Calculated properties

Me-amd* + SiI* formation from SiIN(C(CH3)(NCH3))(CH3)* on (100)-oriented, Co/Si-terminated CoSi, Me-amd: N,N'-dimethylacetamidinate
functional: optB88-vdW//rev-vdW-DF2
remark: the same calculation in rev-vdW-DF2 missed its lab check; an adsorbate has partly split; close to its periodic image, so may depend on the cell's size
activation barrier from the adsorbed reactant: 0.07 eV

O2 interstitial in amorphous In-Zn oxide with a cation ratio of In:Zn = 1:1, at a site beside a void where it rests at charge 0 as a triplet O2 molecule, with O bonded to Zn at 2.39 Å, and O bonded to Zn at 2.46 Å, Fermi level at the conduction band minimum, against O2 gas
functional: HSE06 (relaxed in HSE06)
remark: a learned potential made the glass; not checked against measurements, and a related check on crystals missed; without dispersion; one site in one model
formation energy (charge 0): 1.42 eV
formation energy (charge -1): 0.78 eV

YNi4Si (Cmmm), averaged over orientations, single crystal with fully diffuse surfaces, with the a axis shorter than b
functional: r2SCAN+SOC + a Boltzmann size-effect model
remark: not checked against measurements; its bulk resistivity comes from a calculation that missed its lab check
thin-film resistivity at 295 K (5 nm thick): 27.2 μΩ cm
thin-film resistivity at 295 K (10 nm thick): 21.4 μΩ cm
thin-film resistivity at 295 K (20 nm thick): 18.3 μΩ cm
thin-film resistivity at 295 K (50 nm thick): 16.5 μΩ cm

Cu2O(100) with 5.6 bridging OH per nm² (a model of copper's native oxide), reaction O-H* + SiMe3(NMe2) → O-SiMe3* + HNMe2 (SiMe3(NMe2) = (dimethylamino)trimethylsilane), 1.43 nm² cell
functional: r2SCAN+rVV10
length of the new Si-O bond in the product: 1.65 Å

the gas-phase dissociative ionization e⁻ + Si(O)MeF → SiMeF⁺ + O + 2 e⁻
functional: ωB97M-V//ωB97X-D3(BJ)
remark: not checked against measurements
thermochemical threshold energy at 0 K: 14.92 eV

Al atom inserted into amorphous Si2N2O, charge state 0, averaged over cells
functional: r2SCAN+rVV10 on r2SCAN geometries
remark: not checked against measurements; a learned potential made the glass; a saddle is unconfirmed; a lower path may be missing; charge or spin leaves the guest in some cells; the guest binds to a flaw of the glass in some cells
barrier to migrate 10 Å from its lowest site: 4.47 eV

post-reactive complex for HN(CH3)2 + Si(OCH3)(OSiH3)3 → Si(OH)(OSiH3)3 + N(CH3)3 (gas phase), singlet; second reactant: a molecular model of a methoxy group; surface modeled: silica
functional: ωB97M-V//ωB97X-D3(BJ)
remark: not checked against measurements
enthalpy at 298 K relative to the separated reactants: -86.3 kJ/mol

gas-phase reaction Mn(MeCp)(CO)3 + H2O → Mn(OH)(CO)3 + MeCpH
functional: transition-state theory on ωB97M-V//PBE0-D3(BJ)
remark: not checked against measurements; the saddle lies below the separated products; the barrier from the reactants' complex may be much higher
log10 of the rate per molecule in s⁻¹ under 100 Pa of the co-reactant (200 °C): -19.5
log10 of the rate per molecule in s⁻¹ under 100 Pa of the co-reactant (300 °C): -15.7
log10 of the rate per molecule in s⁻¹ under 100 Pa of the co-reactant (400 °C): -12.9

B20 PtAl (P213)
functional: r2SCAN+rVV10//rev-vdW-DF2
remark: not checked against measurements
harmonic free energy of formation at 200 °C: -1.076 eV/atom
harmonic free energy of formation at 300 °C: -1.072 eV/atom
harmonic free energy of formation at 400 °C: -1.069 eV/atom

α-quartz silica, Ir_Si, charge 0, spin 3/2, about C1 symmetry, nucleus: Si with 4 O at 1.61 to 1.62 Å, 3.18 Å from the atom with the most spin
functional: PBEsol on HSE06 geometries
net spin on the atom (in its Voronoi cell): 0.012 electrons

bare Mo(110), N atom (in C6H6N; bonded to H and C, and to 2 Mo of the surface) of the adsorbed product of the step aniline → NHPh* + H* (aniline dissociates at a bond to H), coverage 0.89 per nm²
functional: RPBE ΔSCF on r2SCAN+rVV10 geometries
remark: not checked against measurements; the product may have lower forms
core-level N 1s binding-energy shift (relative to N bonded to 2 H and C in gaseous aniline, after adding the adsorbate-free surface's work function): -2.26 eV

hydrolysis of the Si–N bond in the SiBN cluster model Si(NH2)3-NHBH2 by H2O in aqueous solution, extra explicit H2O: 3, medium: pure water, mechanism: associative
functional: ωB97M-V/SMD//B3LYP-D4
remark: this method missed its lab check
electronic energy of the reactant complex relative to the separated reactants: -35.3 kJ/mol
electronic energy of the first transition state relative to the separated reactants (Si-O forms): 31.4 kJ/mol
electronic energy of the first intermediate relative to the separated reactants (adduct): -68.8 kJ/mol
electronic energy of the second transition state relative to the separated reactants (Si-O forms and H transfer): 12.4 kJ/mol
electronic energy of the second intermediate relative to the separated reactants (adduct): -83.1 kJ/mol
electronic energy of the third transition state relative to the separated reactants (Si-N breaks and H transfer): 1.6 kJ/mol

rutile TiO2 with 2 Al for Ti and 1 O vacancy in 8 formula units, lowest arrangement found, (101) film at +1% biaxial strain, space group P1, the ideal rutile cell's axes
functional: PBEsol on r2SCAN+rVV10 geometries
remark: not checked against measurements
mean Born effective charge of O along a: -2.49 e
mean Born effective charge of O along b: -2.51 e
mean Born effective charge of O along c: -3.02 e

CN adsorbed on PtSi(011) with Si termination (axes b < a < c), surface cell area 1.58 nm²
functional: rev-vdW-DF2
remark: not checked against measurements
mean formation energy per adsorbate (0.6 per nm², against CH4(g), NH3(g) and H2(g)): 2.29 eV
mean formation energy per adsorbate (2.5 per nm², against CH4(g), NH3(g) and H2(g)): 2.35 eV
mean formation energy per adsorbate (5.1 per nm², against CH4(g), NH3(g) and H2(g)): 2.43 eV
mean formation energy per adsorbate (10.1 per nm², against CH4(g), NH3(g) and H2(g)): 2.89 eV

amorphous 1:3:2 indium-gallium-zinc oxide, Zn atom (bonded to 4 O at 1.89 to 2.02 Å), defect-free, melt-quenched sample 4
functional: r²SCAN
remark: such values missed their lab check; a learned potential made the glass
quadrupole coupling C_Q of ⁶⁷Zn: -23.8 MHz
field-gradient asymmetry η: 0.38

gaseous Pb(OH)4, name: tetrahydroxolead
functional: binary-encounter-Bethe (BEB) theory on Hartree-Fock orbitals with an ωB97M-V threshold
remark: not checked against measurements; too low, as an outer core shell is left out
total electron-impact ionization cross section at 100 eV: 9.83 Å²
total electron-impact ionization cross section at 200 eV: 8.41 Å²
total electron-impact ionization cross section at 500 eV: 5.23 Å²
total electron-impact ionization cross section at 1000 eV: 3.24 Å²

EtCp* → cyclo[C(CHCH3)CHCHCHCH]* + H* on Ni(111)
functional: optB88-vdW//rev-vdW-DF2
remark: the same calculation in rev-vdW-DF2 missed its lab check
activation barrier from the adsorbed reactant: 0.43 eV

Rh(111) surface reaction between an adsorbed hfac ligand and CH3OH* that produces H(hfac)* and CH3O*, Hhfac: hexafluoroacetylacetone (enol), hfac: hexafluoroacetylacetonate
functional: r2SCAN+rVV10//rev-vdW-DF2
remark: the same calculation in rev-vdW-DF2 missed its lab check; a lower minimum lies just before the saddle; no saddle was found on the path; the slab's lower magnetic state isn't used
energy of the proposed path's top above the separately adsorbed reactants: 0.11 eV

gadolinium-doped wurtzite GaN (16.7% of cation sites), (0001) epitaxial film, -1% biaxial strain, alloy modeled by one Ga40Gd8N48 SQS, polarization reversal of 48 formula units along the lowest path found without constraints
functional: r²SCAN
remark: not checked against measurements
switching barrier: 91.9 meV per formula unit

the reaction SiH3Cl* → SiH2Cl* + H* on Si-terminated tetragonal MoSi2(112) precovered with 16.9 Si per nm², 1.24 nm² cell
functional: rev-vdW-DF2
remark: the layer has a lower arrangement that the search missed; the surface itself rearranges; counts from the reactant's rearranged layer
Si-H distance in the transition state (breaking bond): 1.60 Å
magnitude of the transition state's imaginary frequency (rigid slab): 267 cm-1
net Bader charge on the adsorbate in the transition state: -0.15 e
zero-point correction to the forward barrier: -0.07 eV

Pt(111)/w-Al0.67Sc0.33N(0001)/Pt(111) capacitor in short circuit, single-domain ordered-alloy slab with 6 cation planes, minority cations forming zigzag chains, fcc platinum strained to fit the slab, atomically abrupt interfaces
functional: r2SCAN+rVV10
remark: not checked against measurements; the film is so thin that its interfaces distort its middle
out-of-plane polarization in the film's middle as a share of the bulk's: 103 %

wurtzite GaN with Mg on 16.7% of the cation sites and Ti on 16.7% of the cation sites, (0001) film at 0% biaxial strain, one quasi-random Ga32Mg8Ti8N48 cell
functional: r2SCAN+rVV10
volume per cation site: 23.37 Å³
c/a ratio: 1.603
mean internal parameter u: 0.3807
mean in-plane stress (positive if tensile): 0.0 GPa

[PtCl6]²⁻(aq), octahedral structure, 2S + 1 = 1
functional: ωB97M-V/SMD//B3LYP-D4 with no outer waters
Wiberg bond order from Pt to Cl: 0.47

product complex of the gas-phase reaction Hf(N(CH3)2)3Cp + SiH3NHSiH3 → Hf(N(SiH3)2)(N(CH3)2)2Cp + HN(CH3)2, singlet; second reactant: a molecular model of an imide bridge; surface modeled: silicon nitride
functional: ωB97M-V//ωB97X-D3(BJ)
remark: not checked against measurements
enthalpy at 298 K relative to the separated reactants: -72.3 kJ/mol